Simulation summary

[DD-RSH-CAM] trigonal Zn5CdMg2O8 (P3m1), neutral antisite Cd on the Zn sublattice (site 3 of 5), simulation box of 64 atoms: computed widest gap near the Fermi level = 2.834 eV, computed gap between filled and empty levels = 2.834 eV
[PBEsol+SOC] trigonal AlGeP (P3m1): hole mass (harmonic mean over directions) = 0.149 m_e
[MACE-MPA-0 (machine-learned potential)] InAsS3, P at the As position in a sheet, substituted fraction x = 1/4: substitution energy = 0.28 eV
[r²SCAN] tetragonal Cr2WNb (P4/mmm), neutral Nb vacancy defect, simulation box of 32 atoms: density of states within about 0.4 eV of the Fermi level = 0.816 states/eV per atom
[PBEsol] hexagonal GaMnTiC (P6_3mc), neutral Mn self-interstitial, simulation box of 32 atoms: density of states within about 0.4 eV of the Fermi level = 0.618 states/eV per atom, spin polarisation near the Fermi level = 4.13 %, largest spin moment on one atom = 1.257 μB
[r²SCAN] rhombohedral AgPd4Sc3 (R-3m): lattice constant a = 4.616 Å, lattice constant c = 22.42 Å
[HSE06] orthorhombic AlCuPt2 (Pmmm): density of states within about 0.4 eV of the Fermi level = 0.192 states/eV per atom
[LDA] trigonal Ni3Ir2Ru5 (P3m1) (remark: doubtful: it includes the strain energy of another functional's geometry): energy of formation = 0.05 eV/atom
[PBEsol] tetragonal Sn6ScCa (P4/mmm), Hf at the Ca position, substituted fraction x = 1/4: density of states within about 0.4 eV of the Fermi level = 0.514 states/eV per atom
[HSE12] rhombohedral SnZrHfS6 (R3), free-standing 2D crystal, 3 layers thick: computed smallest direct gap = 2.252 eV
[r²SCAN] tetragonal Sc4CSn2 (I4/mmm), (001) facet, 22.2 Å thick: surface energy = 0.66 J/m2
[HSE06] Hg4Zn3Cd3S6Te4 (Cm): computed band gap = 0.00 eV
[r²SCAN] GdAgSi (P-62m): elastic constant C13 = 64.57 GPa, elastic constant C33 = 161.1 GPa, elastic constant C44 = 68.66 GPa, largest spin moment on one atom = 7.090 μB, Poisson's ratio (Hill average) = 0.249, longitudinal speed of sound in a polycrystal = 4.538 km/s
[vdW-DF-C09] cubic Co2MnTa (Fm-3m), (110) facet, 8.3 Å thick: net moment = 1.18 μB/atom
[HISS] RbKCd2As2 (P-3m1), (11-20) surface, 4.5 Å film: computed band gap = 2.00 eV
[PBEsol] hexagonal In3Cu2Y3 (P-62m): energy of formation = -0.44 eV/atom
[r²SCAN] cubic InZnAuSc (F-43m), (110) facet, 7.0 Å thick: surface energy = 0.97 J/m2
[PBEsol] Nb6InGa (Pm-3): volume = 17.4 Å³/atom
[LDA] trigonal Sn2CuCo (P-3m1), (10-10) facet, 13.8 Å thick: work function = 4.33 eV
[TM] tetragonal Pd14FeTa (P4/mmm), neutral Pd vacancy defect (site 5 of 5), simulation box of 32 atoms: density of states within about 0.4 eV of the Fermi level = 0.949 states/eV per atom, spin polarisation near the Fermi level = -11.52 %, net spin moment of the cell = 8.623 μB, largest spin moment on one atom = 3.322 μB
[HSE06] monoclinic IrTaO4 (C2/m): computed widest gap near the Fermi level = 2.787 eV, computed gap between filled and empty levels = 2.787 eV
[r²SCAN] monoclinic Hg2As3Br (C2/c), Al at the Hg position, substituted fraction x = 1/12: substitution energy = -0.28 eV
[r²SCAN] tetragonal Ir3HfY2 (P4/mmm): lattice constant a = 3.258 Å, lattice constant c = 10.79 Å
[r²SCAN] GdNiO3 (Pnma): computed band gap = 0.00 eV